DFT results

We ran r2SCAN on HSE06 geometries on the C(Al)–C(O) complex in α-aluminum(III) oxide (0 charge state, S = 1/2, symmetry close to C1) and found that its spin population summed over all Al atoms is 0.08 electrons, its spin population summed over all C atoms is 0.69 electrons and its spin population summed over all O atoms is 0.23 electrons.

We ran PBEsol on HSE06 geometries on Ge on Al's site next to Ge on Al's site in wurtzite AlN (P63mc) (charge -1, spin 1/2, about Cs symmetry) (remark: this charge is never the stable one) and found that its spin population summed over all Al atoms is 0.16 electrons, its spin population summed over all Ge atoms is 0.34 electrons and its spin population summed over all N atoms is 0.50 electrons.